With DFT (r2SCAN), we obtain for Ba$_{3}$La$_{6}$CoNi$_{2}$ (P$\bar{3}$1m) a density of states within about 0.4 eV of the Fermi level of 1.148 states/eV per atom.

Calculations on Ni7Ge2Si2 (P3m1) (at 9 GPa) with DFT (PBEsol) yield a density of states within about 0.4 eV of the Fermi level of 0.485 states/eV per atom.

Calculations on Au$_{2}$Co$_{2}$TeO$_{6}$ (C2/m) ((010) plane strained biaxially by +4.5%) with DFT (PBEsol) yield a density of states within about 0.4 eV of the Fermi level of 0.570 states/eV per atom, a spin polarisation near the Fermi level of -53.59 %, a largest spin moment on one atom of 2.509 μB, an energy relative to the unstrained cell of 34.23 meV/atom and a mean in-plane stress, positive in tension of 8.516 GPa.

Calculations on Ni$_{5}$Ge (Cmme) (treated as non-magnetic) with DFT (r2SCAN) yield a density of states within about 0.4 eV of the Fermi level of 1.358 states/eV per atom and an energy relative to the ferromagnetic start of 11.82 meV per Ni atom.

Calculations on PbSn$_{2}$HgSe$_{4}$ (Imma) (ordered, space group Imma, 46% unlike pairs) with hybrid DFT (HSE06) (remark: doubtful) yield a density of states within about 0.4 eV of the Fermi level of 0.167 states/eV per atom.

With DFT (PBEsol), we obtain for YLuCu$_{4}$O$_{8}$ (I$\bar{4}$) a density of states within about 0.4 eV of the Fermi level of 0.399 states/eV per atom, a spin polarisation near the Fermi level of 25.70 % and a largest spin moment on one atom of 0.228 μB.

With hybrid DFT (HSE06), we obtain for ordered Ba$_{2.5}$Sr$_{1.5}$CaZn (I4mm) (ordered, space group I4mm, 47% unlike pairs) a density of states within about 0.4 eV of the Fermi level of 0.977 states/eV per atom.

With DFT (PBEsol), we obtain for YbFe2Ge2 (I4/mmm) (spins ferromagnetic) a density of states within about 0.4 eV of the Fermi level of 2.748 states/eV per atom, a spin polarisation near the Fermi level of -20.02 % and a largest spin moment on one atom of 1.157 μB.

With DFT (r2SCAN), we obtain for Ir$_{12}$Co$_{2}$Ni (I4/m) ((001) plane strained biaxially by +0.8%) a density of states within about 0.4 eV of the Fermi level of 0.951 states/eV per atom, a spin polarisation near the Fermi level of -10.08 % and a largest spin moment on one atom of 2.000 μB.

With DFT (LDA), we obtain for InAl$_{5}$P$_{3}$Sb$_{3}$ (P3m1) a density of states within about 0.4 eV of the Fermi level of 0.075 states/eV per atom.

Calculations on TaRu$_{5}$CoAl$_{5}$ (I$\bar{4}$m2) with rSCAN yield a density of states within about 0.4 eV of the Fermi level of 0.522 states/eV per atom.

Calculations on Au2AgPd7Sn2 (Cm) with r²SCAN+rVV10 yield a density of states within about 0.4 eV of the Fermi level of 0.409 states/eV per atom.

Calculations on CoPtNi$_{6}$Si$_{8}$ (Pm) ((001) biaxial strain, ε$_{∥}$ = -3%, ε$_{⊥}$ = 0) with DFT (r2SCAN) yield a density of states within about 0.4 eV of the Fermi level of 0.248 states/eV per atom, an energy relative to the unstrained cell of 31.07 meV/atom and a mean in-plane stress, positive in tension of -14.14 GPa.

Calculations on Mg3HfTi2Pt6 (Cmmm) with MS-PBEl yield a density of states within about 0.4 eV of the Fermi level of 0.420 states/eV per atom, a spin polarisation near the Fermi level of 16.72 % and a largest spin moment on one atom of 0.615 μB.

Calculations on InSb$_{4}$S$_{7}$ (P$\bar{3}$m1) with hybrid DFT (HSE06) yield a density of states within about 0.4 eV of the Fermi level of 0.220 states/eV per atom.

Calculations on SiSeS (P4/mbm) with hybrid DFT (HSE06) yield a density of states within about 0.4 eV of the Fermi level of 0.117 states/eV per atom.

With DFT (r2SCAN), we obtain for SrCa$_{2}$Cu$_{9}$ (R$\bar{3}$m) ((0001) plane strained biaxially by -1%) a density of states within about 0.4 eV of the Fermi level of 0.425 states/eV per atom, an energy relative to the unstrained cell of 1.617 meV/atom and a mean in-plane stress, positive in tension of -1.191 GPa.

Calculations on K$_{2}$OsRuF$_{12}$ (C2) with DFT (r2SCAN) (remark: doubtful: a missing or small moment may come from starting with too little spin, or none) yield a density of states within about 0.4 eV of the Fermi level of 1.049 states/eV per atom.

With optPBE-vdW, we obtain for Ba4BiO6 (R-3c) (+2.4% biaxial strain in the (10-10) plane, other dimensions held) a density of states within about 0.4 eV of the Fermi level of 0.236 states/eV per atom.

Calculations on ordered Mo$_{0.25}$W$_{0.75}$Te$_{2}$ (P$\bar{1}$) with rVV10 yield a density of states within about 0.4 eV of the Fermi level of 0.309 states/eV per atom and an energy relative to the Pm order of -0.206 meV/atom.

With DFT (LDA), we obtain for VSn4S6Se4 (P3m1) a density of states within about 0.4 eV of the Fermi level of 0.279 states/eV per atom, a spin polarisation near the Fermi level of 61.07 % and a largest spin moment on one atom of 1.500 μB.

With DFT (r2SCAN), we obtain for Ta$_{2}$OsIr$_{2}$NiZn$_{2}$ (C2) a density of states within about 0.4 eV of the Fermi level of 0.399 states/eV per atom.

Calculations on W$_{3}$VN$_{4}$ (Fmm2) with DFT (PBEsol) yield a density of states within about 0.4 eV of the Fermi level of 0.509 states/eV per atom.

With DFT (r2SCAN), we obtain for VNi2Si3 (Fmmm) a density of states within about 0.4 eV of the Fermi level of 0.339 states/eV per atom, a spin polarisation near the Fermi level of 17.28 %, a largest spin moment on one atom of 0.803 μB and an energy relative to the P-4m2 order of 40.69 meV/atom.

Calculations on La3Sc2In2N7 (I4/mmm) (on the lattice of Y3Sc2In2N7) with DFT (PBEsol) yield a density of states within about 0.4 eV of the Fermi level of 0.088 states/eV per atom.

Calculations on Mg$_{2}$Pt$_{9}$Au (P4/mmm) with rev-vdW-DF2 yield a density of states within about 0.4 eV of the Fermi level of 0.797 states/eV per atom.

With DFT (r2SCAN), we obtain for BaCaMnCoO$_{5}$ (I4/mmm) (+1% uniaxial deformation along [001]) a density of states within about 0.4 eV of the Fermi level of 0.216 states/eV per atom, a spin polarisation near the Fermi level of -59.90 %, a largest spin moment on one atom of 3.338 μB, an energy relative to the unstrained cell of -0.007 meV/atom and a uniaxial stress, positive in tension of 0.241 GPa.

Calculations on MoAl12 (Im-3) with DFT (LDA) yield a density of states within about 0.4 eV of the Fermi level of 0.335 states/eV per atom.

Calculations on 1:2 ordered perovskite Ba$_{3}$CoNb$_{2}$O$_{9}$ with DFT (r2SCAN) (remark: doubtful: the run may have ended in a false, metastable or unconverged electronic or spin state) yield a density of states within about 0.4 eV of the Fermi level of 0.228 states/eV per atom and a spin polarisation near the Fermi level of -99.99 %.

Calculations on In8Bi2AsP3 (Pm) with DFT (r2SCAN) yield a density of states within about 0.4 eV of the Fermi level of 0.338 states/eV per atom.

Calculations on Pd$_{2}$AuTl (P4$_{2}$/mmc) with SCAN yield a density of states within about 0.4 eV of the Fermi level of 0.365 states/eV per atom.

With DFT (PBEsol), we obtain for magnetite (Fe$_{3}$O$_{4}$) (+4.5% [110]/[001] shear strain) a density of states within about 0.4 eV of the Fermi level of 0.507 states/eV per atom, a spin polarisation near the Fermi level of -66.90 %, a largest spin moment on one atom of 3.534 μB, an energy relative to the unstrained cell of 3.928 meV/atom and a shear stress of 2.763 GPa. In experiments on unstrained Fe3O4 (Fd-3m), the ordered moment is 3.7 μB (powder, for Fe, 298 K, B (octahedral) site, room temperature uncertain).